Computed values

cyclo[CCCHCH(O)CHCH]_ads → cyclo[CCCCHCH(O)CH]_ads + H_ads at the molybdenum (110) surface | optB88-vdW//rev-vdW-DF2 (remark: not checked against measurements) | ΔrE for separately adsorbed species: 0.36 eV
product complex for the gas-phase ligand-exchange reaction TaF5 + AlH3 → TaHF4 + AlH2F, calculated as a singlet | PBE0-D3(BJ)//ωB97X-D3(BJ) (remark: not checked against measurements) | ΔH_298 with respect to the isolated reactants: -130.7 kJ mol⁻¹
α-tantalum, Re_Ta defect | r2SCAN meta-GGA (remark: the same calculation in PBEsol missed its lab check) | V_rel: -4.2 Å3 | dE_f/dε for biaxial strain in the (110) plane, tension positive: 51 meV/% | ∂E_form/∂ε for [100] uniaxial loading with free lateral relaxation, tensile strain positive: 13 meV/%
Al atom adsorbed on the Al termination of CsCl-type RhAl(111), bulk-truncated surface, most stable termination | RPBE + transition-state theory with r2SCAN vibrations (remark: the same calculation in r2SCAN missed its lab check on pure metals' adatoms; this ideal face wouldn't be stable in equilibrium) | lg D_defect (D in cm²/s, 300 °C): -9.0